r²SCAN gives La at Hf's lattice site in an m-HfO2(010) stack between TiN(001) electrodes, excess O 3.7 nm⁻² (site in the monoclinic-phase HfO2 film with 7 O bonds, 8.4 Å from the electrode's outermost plane at interface 1, 9.4×10¹³ cm⁻²) (remark: one site in one model) a stable charge state for EF at the electrode Fermi level of -1 e, a ΔN_Bader of the electrode due to the defect (positive for electrons gained) of -0.40, a Bader charge on La of 2.14 e and a distance from the La atom to its nearest bonded neighbour, O of 2.240 Å.
r²SCAN predicts that Si in place of Al in the a-Al2O3 stack between Mo(110) electrodes, with an added 6.2 O/nm² (in a-Al2O3, 9.3 Å from the outermost atomic plane of the electrode at interface 2, coordinated by 4 O, 8.9×10¹³ cm⁻²) (remark: one site in one model) has a stable charge state for EF at the electrode Fermi level of 1 e, a ΔN_Bader of the electrode due to the defect (positive for electrons gained) of 0.46, a Bader charge on Si of 3.32 e and a distance from the Si atom to its nearest bonded neighbour, O of 1.600 Å.